Crystal & Space group & Case & Theory & Remark & Result \\
\hline
MgCd7Se6Te2 & C2 & neutral Li interstitial, 32-atom cell & GGA-PBEsol & doubtful: it relaxed to a cell whose proportions differ from the given one's by over 8% & calculated widest DOS gap near the Fermi level EF 0.615 eV; calculated gap between the highest occupied and lowest unoccupied levels 0.000 eV \\
Ag2HgSiSe3Te & Cm & - & HSE & - & closest atom–atom distance 2.288 Å \\
WAl5 & P6322 & - & optB88-vdW & - & near-Fermi-level density of states (DOS, window half-width ≈ 0.4 eV) 0.197 states/eV per atom \\
RhCoPt2 & R-3m & (11-20) face, 6.7 Å slab & HSE & - & calculated energy band gap 0.00 eV \\
BaGa2Si2 & Cmcm & neutral O interstitial defect (O_i), simulation box of 30 atoms & HISS & - & near-Fermi-level density of states (DOS, window half-width ≈ 0.4 eV) 0.089 states/eV per atom \\
Ti4CrAlC2 & P-6m2 & (11-20) face, 4.5 Å slab & r²SCAN & doubtful: the cells may be in different spin or electronic states, so their differences needn't come from the stated change & net magnetization 0.25 μ_B/atom \\
zircon-type gadolinium vanadate & - & Bi dopant on a vanadium site (Bi_V), substituted fraction x = 1/6 & GGA-PBEsol & - & net magnetic moment of the simulation cell (spin only) 42 μ_B; largest local spin magnetic moment μ_spin 6.884 μ_B \\
Fe5Al2Si & Fmmm & In dopant on a Si site (InSi), substituted fraction x = 1/4 & GGA-PBEsol & - & a-axis lattice constant 5.617 Å; b 5.618 Å; c-axis length 11.28 Å; average distance from the dopant site to its 8 nearest neighbors 2.498 Å; volumetric strain based on volume per atom 2.799 % \\